- Mo2Si8VW (P4/mmm, tetragonal): PET-OMat-S (machine-learned potential) elastic constant C44 173.8 GPa, Poisson's ratio from the Hill-averaged bulk and shear moduli 0.189, longitudinal sound velocity vl (polycrystalline) 7.754 km s⁻¹, transverse elastic wave velocity in the polycrystal 4.803 km s⁻¹, Debye temperature ΘD from the average sound velocity 663.5 K
- BaSe2S (P-421m): PET-OMat-S (machine-learned potential) elastic constant C44 14.54 GPa, Poisson's ratio from the Hill-averaged bulk and shear moduli 0.298, longitudinal sound velocity vl (polycrystalline) 3.216 km s⁻¹, transverse elastic wave velocity in the polycrystal 1.726 km s⁻¹, Debye temperature ΘD from the average sound velocity 186.8 K
- Ir2PdZn4 (I4/mmm, tetragonal): PET-OMAD-S (machine-learned potential) elastic constant C44 105.2 GPa, Poisson's ratio from the Hill-averaged bulk and shear moduli 0.305, longitudinal sound velocity vl (polycrystalline) 4.660 km s⁻¹, transverse elastic wave velocity in the polycrystal 2.469 km s⁻¹, Debye temperature ΘD from the average sound velocity 334.5 K
- AgAlMoNb (P4mm, tetragonal): MACE-MPA-0 (machine-learned potential) elastic constant C44 50.24 GPa, Poisson's ratio from the Hill-averaged bulk and shear moduli 0.318, longitudinal sound velocity vl (polycrystalline) 4.590 km s⁻¹, transverse elastic wave velocity in the polycrystal 2.370 km s⁻¹, Debye temperature ΘD from the average sound velocity 306.9 K
- Ca2IP (P-3m1, trigonal): PET-OMat-S (machine-learned potential) elastic constant C44 3.28 GPa, Poisson's ratio from the Hill-averaged bulk and shear moduli 0.328, longitudinal sound velocity vl (polycrystalline) 3.803 km s⁻¹, transverse elastic wave velocity in the polycrystal 1.924 km s⁻¹, Debye temperature ΘD from the average sound velocity 204.7 K
- CdHg4S4Se (R3m, rhombohedral): PET-MAD-S 1.6 (machine-learned potential) elastic constant C44 10.75 GPa, Poisson's ratio from the Hill-averaged bulk and shear moduli 0.386, longitudinal sound velocity vl (polycrystalline) 3.167 km s⁻¹, transverse elastic wave velocity in the polycrystal 1.365 km s⁻¹, Debye temperature ΘD from the average sound velocity 153.6 K
- B2HfPbSe6 (R-3, rhombohedral): MACE-MPA-0 (machine-learned potential) elastic constant C44 14.03 GPa, Poisson's ratio from the Hill-averaged bulk and shear moduli 0.330, longitudinal sound velocity vl (polycrystalline) 3.337 km s⁻¹, transverse elastic wave velocity in the polycrystal 1.680 km s⁻¹, Debye temperature ΘD from the average sound velocity 189.9 K
- Cd6SeTe5 (R3): Stillinger-Weber (force field) elastic constant C44 19.49 GPa, Poisson's ratio from the Hill-averaged bulk and shear moduli 0.292, longitudinal sound velocity vl (polycrystalline) 3.523 km s⁻¹, transverse elastic wave velocity in the polycrystal 1.908 km s⁻¹, Debye temperature ΘD from the average sound velocity 197.9 K